low quartz (O2Si), vacancy-F pair (V(Si)–F(O)), lowest-energy configuration for each charge state / DD-r2SCAN (remark: not checked against measurements) / relaxation volume for q = +1, EF at the VBM: -7.7 Å³ / ΔV_rel (q = +1, EF = EC): 13.0 Å³ / slope of defect formation energy vs. (001) biaxial tensile strain, charge state +1, Fermi level at VBM: 60 meV/% / strain derivative of the defect formation energy for uniaxial stress along [100] (tensile strain positive), charge state +1, EF at the VBM, minimum over defect orientations: -63 meV/% / max. dE_f/dε over orientations (uniaxial stress ∥ [100], tensile ε > 0, q = +1, EF = E_VBM): 123 meV/%
cubic In2O3, O-site Se, lowest-energy configuration for each charge state / DD-r2SCAN (remark: not checked against measurements) / Ω_rel at q = 0: 17.6 Å³ / (dE_f/dε_∥)_min over orientations, (001) biaxial strain, tension positive, q = 0: -235 meV/% / largest (most positive or least negative) strain derivative of the formation energy among defect orientations, (001) biaxial tension, q = 0: -152 meV/% / minimum ∂E_form/∂ε over orientations, uniaxial tension along [110] with lateral relaxation, charge state 0: -140 meV/% / strain derivative of the defect formation energy for uniaxial stress along [110] (tensile strain positive), charge state 0, maximum over defect orientations: -11 meV/%
monoclinic Ga2O3, O-site S, lowest-energy configuration for each charge state / DD-r2SCAN (remark: not checked against measurements) / relaxation volume for q = +2, EF at the VBM: 10.6 Å³ / ΔV_rel (q = +2, EF = EC): 24.9 Å³ / slope of defect formation energy vs. (001) biaxial tensile strain, charge state +2, Fermi level at VBM: -95 meV/% / dE_f/dε (uniaxial stress ∥ [100], tensile ε > 0, q = +2, EF = E_VBM): 37 meV/%
rutile GeO2 (P42/mnm), vacancy of Ge next to interstitial H, in its lowest form at each charge / HSE (remark: not checked against measurements) / relaxation volume for q = -2, EF at the VBM: 6.4 Å³ / ΔV_rel (q = -2, EF = EC): -10.5 Å³
CoSi2 (Fm-3m), Si-site Mn / r²SCAN (remark: it's magnetic in only some functionals) / Ω_rel (supercell size: 192 sites): 2.2 Å³ / shortest defect–Co distance: 2.32 Å / Bader charge on the Mn point-defect atom: 0.67 e / Mn defect site moment along the supercell's total magnetic moment: 2.86 Bohr magnetons
diamond-cubic Ge (Fd-3m), P interstitial defect, most stable configuration on the diffusion path / HSE (remark: a rival form or path lies close; the same calculation in r2SCAN missed its lab check) / relaxation volume for q = +1, EF at the VBM: 25.7 Å³ / ΔV_rel (q = +1, EF = EC): 33.8 Å³
Au (Fm-3m), cadmium on a gold site at a coherent twin boundary (CTB) on (111) / r2SCAN (VASP) / defect relaxation volume away from the fault, in the bulk-like region: 2.1 Å³
wurtzite OZn (P63mc), Zn-site Y, lowest-energy configuration for each charge state / HSE (remark: not checked against measurements) / relaxation volume for q = +1, EF at the VBM: 11.2 Å³ / ΔV_rel (q = +1, EF = EC): 13.8 Å³ / slope of defect formation energy vs. (001) biaxial tensile strain, charge state +1, Fermi level at VBM: -166 meV/% / dE_f/dε (uniaxial stress ∥ [100], tensile ε > 0, q = +1, EF = E_VBM): -47 meV/%
4H-SiC (P63mc), O on C's site next to interstitial H, in its lowest form at each charge / HSE (remark: not checked against measurements) / relaxation volume for q = -1, EF at the VBM: 4.8 Å³ / ΔV_rel (q = -1, EF = EC): 4.5 Å³ / slope of defect formation energy vs. (001) biaxial tensile strain, charge state -1, Fermi level at VBM: 43 meV/% / strain derivative of the defect formation energy for uniaxial stress along [100] (tensile strain positive), charge state -1, EF at the VBM, minimum over defect orientations: -28 meV/% / max. dE_f/dε over orientations (uniaxial stress ∥ [100], tensile ε > 0, q = -1, EF = E_VBM): 104 meV/%
monoclinic O2Zr, H-H pair (H(i)–H(i)), lowest-energy configuration for each charge state / HSE (remark: the pair may not be bound; not checked against measurements) / relaxation volume for q = +2, EF at the VBM: 2.2 Å³ / ΔV_rel (q = +2, EF = EC): 1.1 Å³ / slope of defect formation energy vs. (001) biaxial tensile strain, charge state +2, Fermi level at VBM: -54 meV/% / dE_f/dε (uniaxial stress ∥ [100], tensile ε > 0, q = +2, EF = E_VBM): 43 meV/%
zinc-blende GeSi (F-43m), C interstitial defect, alloy with ordered site occupancies, energetically preferred defect structure taken separately for each charge / HSE (remark: not checked against measurements) / relaxation volume for q = -1, EF at the VBM: 8.3 Å³ / ΔV_rel (q = -1, EF = EC): 11.2 Å³ / biaxial strain coefficient of the defect formation energy ((001) plane, tensile positive), lowest value over all orientations, charge state -1, Fermi energy at the valence-band edge: -151 meV/% / maximum dE_f/dε over defect orientations for biaxial tensile strain in the (001) plane, q = -1, EF at the VBM: 129 meV/% / strain derivative of the defect formation energy for uniaxial stress along [110] (tensile strain positive), charge state -1, EF at the VBM, minimum over defect orientations: -75 meV/% / max. dE_f/dε over orientations (uniaxial stress ∥ [110], tensile ε > 0, q = -1, EF = E_VBM): 114 meV/%
BN (F-43m), interstitial H next to interstitial H, in its lowest form at each charge / r²SCAN (remark: not checked against measurements) / Ω_rel at q = 0: 7.6 Å³ / slope of the defect formation energy versus biaxial strain in the (001) plane (tensile positive) for charge state 0: -293 meV/% / minimum ∂E_form/∂ε over orientations, uniaxial tension along [110] with lateral relaxation, charge state 0: -207 meV/% / strain derivative of the defect formation energy for uniaxial stress along [110] (tensile strain positive), charge state 0, maximum over defect orientations: -88 meV/%